DFT results

| Formula | Space group | System | Functional | Remark | Result |
|---|---|---|---|---|---|
| Pt6Cu5As | Immm | (001) surface, 17.6 Å film | DFT-PBEsol | - | density of states within about 0.2 eV of the Fermi energy 0.476 states/eV per atom |
| TiPd | No. 123 | (110) slab, t_film = 3.9 Å | HISS | - | density of states within about 0.2 eV of the Fermi energy 0.568 states/eV per atom |
| PtAg | No. 166 | (10-11) slab, t_film = 7.2 Å | MS-PBEl | - | density of states within about 0.2 eV of the Fermi energy 1.051 states/eV per atom |
| YCuP | No. 187 | (11-20) slab, t_film = 5.8 Å | v2-sregTM | - | density of states within about 0.2 eV of the Fermi energy 0.500 states/eV per atom |
| Mg3La3PdIn2 | - | (10-10)-oriented film, with a thickness of about 13 Å, orientation given in the ordered crystal's own axes | optB86b-vdW | - | density of states within about 0.2 eV of the Fermi energy 1.151 states/eV per atom |
| CaMgYZn | No. 216 | (110) slab, t_film = 5.2 Å | r2SCAN+SOC | - | density of states within about 0.2 eV of the Fermi energy 0.618 states/eV per atom |
| Hf2AlB6 | No. 191 | (10-10) slab, t_film = 9.2 Å | r2SCAN+SOC | - | density of states within about 0.2 eV of the Fermi energy 0.336 states/eV per atom |
| MgScPt | - | (001)-oriented film, with a thickness of about 8 Å, orientation given in the ordered crystal's own axes | DFT-r2SCAN | - | density of states within about 0.2 eV of the Fermi energy 0.619 states/eV per atom |
| Zr2AlN | No. 166 | (11-20) slab, t_film = 8.0 Å | r2SCAN+rVV10 | - | density of states within about 0.2 eV of the Fermi energy 0.510 states/eV per atom |
| VMo4 | C2/m | (100) surface, 18.9 Å film | HISS | - | density of states within about 0.2 eV of the Fermi energy 0.435 states/eV per atom |
| RuCo4Al5 | No. 123 | (110) slab, t_film = 8.1 Å | DFT-PBEsol | - | density of states within about 0.2 eV of the Fermi energy 0.863 states/eV per atom |
| Sc6In2O | No. 225 | (111) slab, t_film = 15.4 Å | DFT-HSE06 | - | density of states within about 0.2 eV of the Fermi energy 0.876 states/eV per atom |
| CrAu8Ag2 | No. 2 | (100) slab, t_film = 9.8 Å | HISS | not the ground state | density of states within about 0.2 eV of the Fermi energy 0.270 states/eV per atom; spin polarization P close to the Fermi level -2.06 %; largest on-site spin moment 4.164 μ_B |
| L12 Ag3In | - | (311) slab, t_film = 7.5 Å | rMS-RPBEl | doubtful | density of states within about 0.2 eV of the Fermi energy 0.370 states/eV per atom |
| Ca5Pt2 | No. 15 | (001) slab, t_film = 7.5 Å | DFT-HSE06 | - | density of states within about 0.2 eV of the Fermi energy 0.421 states/eV per atom |
| tetragonal CrB | I41/amd | - | DFT-PBEsol | - | density of states within about 0.2 eV of the Fermi energy 0.524 states/eV per atom |